DFT results

CaAlIn5 (space group P4/mmm); AM05; cell volume per atom 25.0 Å^3/atom
WHfMoO6 (space group P312, trigonal); PBEsol+SOC (remark: doubtful); calculated energy band gap 0.00 eV
VNb6In (space group Pm-3, cubic); LDA; calculated energy band gap 0.00 eV
WMoSSe3 (space group P3m1, trigonal); r²SCAN-L; calculated energy band gap 0.73 eV
HfTaNbIr (space group F-43m, cubic); PET-OMAD-S (machine-learned potential); bulk elastic modulus 197 GPa
Mg2ZrS2O2 (space group Cm, monoclinic); PBEsol; average high-frequency dielectric constant 5.005; polarization-averaged long-wavelength refractive index 2.237
Nb2ZnC (space group P63/mmc, hexagonal), under biaxial strain of +2% in the (10-10) plane; PBEsol; cell volume per atom 14.6 Å^3/atom
Cs2Al2As2S (space group C2/m, monoclinic), pressurized to 2 GPa; HSE06 (remark: without LO-TO splitting); highest-frequency Γ mode without LO–TO splitting 432 cm^-1
CrB2 (space group R-3m, rhombohedral); rSCAN; mean density of states in a window of roughly ±0.2 eV centred on E_F 0.375 states/eV per atom
YAgSe2 (space group C2/m, monoclinic); r²SCAN; ΔH_f -1.43 eV/atom
γ-TiCu (space group P4/nmm, tetragonal), under biaxial strain of +1.5% in the (110) plane; EAM (force field) (remark: without LO-TO splitting); highest-frequency Γ mode without LO–TO splitting 259 cm^-1
Co2FeSn3 (space group Cmmm, orthorhombic); HSE12s (remark: not the ground state); magnetization M 1.16 Bohr magnetons per atom
9R-BaRuO3, shear strain of +5.4% between the [1-100] and [11-20] directions; r²SCAN; mean NN distance 2.149 Å; minimum first-shell distance around Ba 2.809 Å; longest Ba–X distance (X = first-shell neighbor) 3.001 Å
CaZnSn (space group P63mc, hexagonal), pressurized to 1 GPa; PBEsol (remark: without LO-TO splitting); highest-frequency Γ mode without LO–TO splitting 229 cm^-1
ZnIr2Sn2 (space group C2/m, monoclinic); r²SCAN; mean density of states in a window of roughly ±0.4 eV centred on E_F 0.380 states/eV per atom
Cd2InPN4 (space group Pmn21), on the lattice of Mg2InPN4; HSE06; calculated direct gap E_g,dir 2.085 eV
VCr2SiC4 (space group P3m1, trigonal); MACE-MPA-0 (machine-learned potential); lowest ω_opt(Γ) (< 0 if imaginary) 103.8 cm^-1
IrIn6 (space group P4/mmm), -3% biaxial strain in the (001) plane; LDA; mean density of states in a window of roughly ±0.2 eV centred on E_F 0.469 states/eV per atom
Zn2SnS2Se (space group P3m1, trigonal); PBEsol (remark: doubtful); electron band mass 0.15 mₑ
CsNa2P (space group R-3m); PBEsol (remark: doubtful: the gap is so narrow that the bands may be inverted); hole effective mass m_h* harmonically averaged over directions 0.242 mₑ
V2MoCr (space group Fm-3m), +0.75% uniaxial strain along [110]; HISS; cell volume per atom 12.8 Å^3/atom
PdNO2F6 (space group Cmmm, orthorhombic), pressurized to 1.5 GPa; PBEsol; mean density of states in a window of roughly ±0.2 eV centred on E_F 0.616 states/eV per atom; spin polarization around the Fermi energy -58.30 %; maximum local spin moment 0.348 Bohr magnetons
AgGa3As2Se2 (space group P-4m2, tetragonal); PET-MAD-S 1.6+D3(BJ) (machine-learned potential); elastic constant C44 30.21 GPa; ν_VRH 0.305; longitudinal wave velocity of the polycrystalline aggregate 4.179 km s⁻¹; transverse sound velocity v_t of the polycrystalline aggregate 2.212 km s⁻¹; θ_D from elastic constants 256.9 K
HfGaAs (space group P4/nmm, tetragonal); r²SCAN+SOC; mean density of states in a window of roughly ±0.2 eV centred on E_F 0.542 states/eV per atom